{"formula": "hexagonal Pd2Ge", "sg": "P-62m", "xc": "DFT (PBE)", "V/N [A^3/atom]": 15.4}
{"formula": "Mg3AsP", "sg": "Cmme", "xc": "DFT (PBE)", "remark": "doubtful: it includes the strain energy of another functional's geometry", "mixing energy relative to Mg3P2 and Mg3As2 in the Pn-3m structure [meV atom⁻¹]": 1.438}
{"formula": "MnNiAs", "sg": "F-43m", "xc": "SevenNet-0 (machine-learned potential)", "lowest zone-centre optic mode frequency (negative when imaginary) [1/cm]": 156.7}
{"formula": "Si3Ge (010)", "sg": "Cc", "case": "slab thickness 6.7 Å, H-passivated", "xc": "DFT (PBE)", "electron affinity χ [eV]": 3.70}
{"formula": "α′-gallium(III) sulfide (010)", "sg": "Cc", "case": "t_film = 6.6 Å", "xc": "PBE+D3(BJ)", "electron affinity χ [eV]": 3.91}
{"formula": "Mg4SeTe3", "sg": "P3m1", "case": "(11-20) surface, 9.0 Å film", "xc": "r2SCAN+rVV10", "remark": "doubtful: it includes the strain energy of another functional's geometry", "surface energy γ [J m⁻²]": 0.43}
{"formula": "Ge2Si", "sg": "P3m1", "case": "+4.5% biaxial strain in the (0001) plane ({111} of the parent cubic lattice)", "xc": "PW91", "computed E_LUMO − E_HOMO [eV]": 0.000}
{"formula": "RuNiAl2 (110)", "sg": "P4/mmm", "case": "t_film = 10.5 Å", "xc": "DFT (PBEsol)", "work function Φ [eV]": 4.89}